First-principles data

With transition-state theory on rev-vdW-DF2//r2SCAN+rVV10, we obtain for the reaction aniline → NHPh* + H* (by N-H scission) on Cu₂O(100) with 5.6 bridging OH/nm² (model of native copper oxide) (1.43 nm² cell, gas at 10 Pa) (remark: this method missed its lab check on sticking probabilities; with estimated vibrations) a lg(k/s⁻¹) for the reaction starting from the adsorbed state, 250 °C of 5.8. With HISS, we obtain for Y on the Si site in alpha-quartz silica (net spin 1 μB at charge 0 and 0 μB at charge -1) (remark: it has rearranged away from the named sites; one vibration describes it poorly; the carrier changes its orbital on the way; such barriers missed their lab check, and real ones can be far lower) an electron capture barrier from Marcus theory (initial charge state 0) of 2.18 eV and a hole capture barrier from Marcus theory (initial charge state -1) of 0.00 eV.